Computed values

formula, symmetry, case, method, remark, result
CaMg2Cu4, "I4/mmm, #139", "neutral Ca vacancy, 28-atom cell", PBEsol, -, density of states N(E) averaged over approximately EF ± 0.4 eV 0.362 states/eV per atom
Ag2CrO2, P-3m1, -, r²SCAN, -, density of states N(E) averaged over approximately EF ± 0.4 eV 0.352 states/eV per atom; spin polarisation in the vicinity of the Fermi level 84.90 %; largest local magnetic moment (spin contribution) 2.444 Bohr magnetons
MgRh2NiC, P4/mmm, "neutral Rh vacancy, 30-atom cell", optPBE-vdW, "doubtful: the average over energy may be far from the value at the Fermi level itself, and can even change the other way", density of states N(E) averaged over approximately EF ± 0.4 eV 0.419 states/eV per atom
TaV4Ni, Cmmm, -, PET-OMat-S (machine-learned potential), -, formation energy per atom 0.0 eV per atom
NbPd4, "I4/m, #87", -, PBEsol, -, lowest ω_opt(Γ) (< 0 if imaginary) 137.5 1/cm
ZrTiPd2Cu2In2, "P-4m2, #115", "Nb incorporated on the Zr sublattice, 1 in 4", N12, -, density of states N(E) averaged over approximately EF ± 0.4 eV 0.434 states/eV per atom
MgZn5O6, "P-4m2, #115", "neutral native O interstitial, 48-atom cell", r²SCAN, -, largest displacement magnitude among host-lattice atoms 0.747 Å
MgTiGa2, P4/mmm, "Sn substituting for Mg, 1 in 8", optB88-vdW, doubtful: it includes the strain energy of another functional's geometry, ΔE_sub 1.1 eV
Ti3Ir2NiIn2Al, "Amm2, #38", "(010) surface, 6.3 Å film", r²SCAN, -, average nearest-neighbour interatomic distance 2.545 Å; slab thickness between the outermost nuclei 4.456 Å; minimum atomic pair distance r_min 2.370 Å
Sb2AsS2, "C2/m, #12", "C incorporated on the As sublattice, 1 in 6", r2SCAN+D3(BJ)-ATM, -, ΔE_sub 3.2 eV
L12 TaRh3, "Pm-3m, #221", -, HSE06, -, density of states N(E) averaged over approximately EF ± 0.4 eV 0.387 states/eV per atom
Ca4GeS5, "I4, #79", "(100) surface, 17.7 Å film", PBEsol, -, calculated lowest direct band-gap energy E_dir 2.205 eV
L21 VNi2Al, -, "(110) surface, 6.1 Å film", HSE06, -, density of states N(E) averaged over approximately EF ± 0.2 eV 0.598 states/eV per atom
NbVO5, "Pnma, #62", "Zr incorporated on the Nb sublattice, 1 in 4", PBEsol, doubtful, net magnetic moment of the simulation cell (spin only) 0.081 Bohr magnetons; largest local magnetic moment (spin contribution) 0.025 Bohr magnetons
SrInAlGe2, "P3m1, #156", -, PBEsol+D3, -, density of states N(E) averaged over approximately EF ± 0.2 eV 0.131 states/eV per atom
ordered Ba0.5Sr2.5Mg2, "P4/mmm, #123", "neutral native Sr interstitial, 40-atom cell", r²SCAN, -, largest displacement magnitude among host-lattice atoms 1.775 Å
HfCl2Br2, "P2/c, #13", "La incorporated on the Hf sublattice, 1 in 6", optB88-vdW, doubtful: it includes the strain energy of another functional's geometry, ΔE_sub 0.4 eV
Mg2Zn4Se4TeS, "Cm, #8", -, PBE0, -, optical absorption threshold at 10 per micron 4.521 eV; reflectivity at 589 nm 16.18 %; n(589 nm) 2.346; 589 nm extinction coefficient 0.000; n(193 nm) 3.186; 193 nm extinction coefficient 1.336
Sr2Ca2SiGe, "Imma, #74", -, r²SCAN, -, directional harmonic mean hole mass ⟨1/mh*⟩⁻¹ 0.420 m0; mixing energy relative to SrCaGe and SrCaSi in the P4/nmm structure 0.022 meV/atom; νH 0.242; aggregate compressional wave velocity VP 4.471 km s⁻¹; polycrystalline transverse sound velocity 2.609 km s⁻¹; Debye temperature (elastic) 272.7 K
Hf3TaSe8, -, "neutral Se vacancy (site 4 of 4) in a sheet, 36-atom cell", r²SCAN, -, electron work function 5.0 eV
Hf3Zr2S9Te, "Cm, #8", "two-dimensional (2D) nanosheet, 2 layers", TM, doubtful, ionization potential (IP) 5.3 eV
HfPtGa6, "R-3m, #166", -, SevenNet-l3i5 (machine-learned potential), doubtful: it relaxed to a cell whose proportions differ from the given one's by over 8%, stiffness matrix element C44 7.97 GPa; νH 0.411
ordered Ga0.7Al0.3, "C2/m, #12", -, HSE06, -, calculated bandgap energy 0.0 eV
Ti5Cu2Ni, I4/mmm, -, r²SCAN, -, theoretical density 6.076 g/cc; average nearest-neighbour interatomic distance 2.662 Å; cell parameter a 6.186 Å; c lattice constant 6.073 Å; avg. distance from Ni to its 8 NNs 2.662 Å; avg. distance from Cu to its 8 NNs 2.662 Å
Li2AgAsSe3S, Cm, -, PBEsol, -, directional harmonic mean hole mass ⟨1/mh*⟩⁻¹ 1.238 m0; modulus of rigidity (Hill average) 9.97 GPa; VRH Young's modulus 27.22 GPa; highest phonon frequency at q = 0 for the cell used in the calculation 424.4 1/cm; mixing energy relative to Li2AgAsS4 and Li2AgAsSe4 in the I-42m structure -0.730 meV/atom; νH 0.365
CaZnAsCl, "R-3m, #166", "two-dimensional (2D) nanosheet, 1 layer", HSEsol, -, CBM depth below vacuum 3.5 eV
CrHfCN, "Cm, #8", "neutral N vacancy, 32-atom cell", PBEsol, "doubtful: the moment doesn't fit the electron count, so bands are partly filled on this k-mesh", net magnetic moment of the simulation cell (spin only) 1.101 Bohr magnetons; largest local magnetic moment (spin contribution) 1.823 Bohr magnetons
Y2Rh2Zn, Immm, "(010) surface, 8.7 Å film", LDA, -, density of states N(E) averaged over approximately EF ± 0.2 eV 0.557 states/eV per atom
Ti2AgAu3Ga2, P4mm, -, PBEsol, -, density of states N(E) averaged over approximately EF ± 0.4 eV 0.685 states/eV per atom; spin polarisation in the vicinity of the Fermi level 0.69 %; largest local magnetic moment (spin contribution) 0.624 Bohr magnetons; mixing energy relative to TiAu2Ga and TiAg2Ga in the P4/mmm structure -7.999 meV/atom
Ti2IrAl3, P63/mmc, -, r2SCAN+D3(BJ)-ATM, -, density of states N(E) averaged over approximately EF ± 0.4 eV 0.591 states/eV per atom; spin polarisation in the vicinity of the Fermi level 14.27 %; largest local magnetic moment (spin contribution) 1.005 Bohr magnetons
YMnFeGe2, "F222, #22", -, SevenNet-0 (machine-learned potential), -, mixing energy relative to YMn2Ge2 and YFe2Ge2 in the I4/mmm structure 2.759 meV/atom
Y6UO12, R-3, "neutral Y interstitial, 38-atom cell", LDA+U, -, net magnetic moment of the simulation cell (spin only) 3 Bohr magnetons; largest local magnetic moment (spin contribution) 1.496 Bohr magnetons